Computed values

r²SCAN+SOC run on Pt₆Rh₂Ru(001) (C2/m, no. 12), 7.8 Å film finished: D(E) averaged from about 0.2 eV below to about 0.2 eV above EF = 1.573 states/eV per atom
HSE06 run on CaCoSi(100) (P4/nmm, no. 129), 5.8 Å film finished: D(E) averaged from about 0.2 eV below to about 0.2 eV above EF = 0.341 states/eV per atom
vdW-DF-C09 run on AlCaPt (P-62m, no. 189) finished: D(E) averaged from about 0.2 eV below to about 0.2 eV above EF = 0.468 states/eV per atom
r²SCAN run on CuGe(10-10) (P6₃/mmc, no. 194), 13.1 Å film finished: D(E) averaged from about 0.2 eV below to about 0.2 eV above EF = 0.426 states/eV per atom
PBEsol run on La3Rh2PtSn3 (P-62m), (10-10) surface, 19.4 Å film finished: D(E) averaged from about 0.2 eV below to about 0.2 eV above EF = 0.611 states/eV per atom
PBEsol run on CaCuLaNi(110) (Amm2, no. 38), 8.5 Å film finished: D(E) averaged from about 0.2 eV below to about 0.2 eV above EF = 0.754 states/eV per atom
HISS run on LuPb₂(100) (I4/mmm, no. 139), 5.8 Å film finished: D(E) averaged from about 0.2 eV below to about 0.2 eV above EF = 0.698 states/eV per atom
rVV10 run on VPdTe4 (Cm) finished: D(E) averaged from about 0.2 eV below to about 0.2 eV above EF = 0.634 states/eV per atom, spin polarization around the Fermi energy = 32.12 %, maximum local spin moment = 1.114 μB
r²SCAN run on Al₄Rh₃ (R-3m, no. 166) finished: D(E) averaged from about 0.2 eV below to about 0.2 eV above EF = 0.453 states/eV per atom
HSE06 run on Ge₂MgSrZn₂(11-20) (P-3m1, no. 164), 10.7 Å film finished: D(E) averaged from about 0.2 eV below to about 0.2 eV above EF = 0.059 states/eV per atom
optB88-vdW run on BaGa₂Ge₂(100) (Cmcm, no. 63), 8.8 Å film finished: D(E) averaged from about 0.2 eV below to about 0.2 eV above EF = 0.307 states/eV per atom
r²SCAN run on Co₅Ga₆Mn(001) (Immm, no. 71), 18.0 Å film finished: D(E) averaged from about 0.2 eV below to about 0.2 eV above EF = 0.399 states/eV per atom, spin polarization around the Fermi energy = 2.97 %, maximum local spin moment = 3.514 μB